## YCo4Ga [F-43m], -2% [001] uniaxial strain
PBEsol+DMFT results
long-time d-shell moment in the paramagnet (maximum over sites): 0.665 μ_B
maximum equal-time d-shell moment: 1.556 μ_B
m*/m_band: 2.148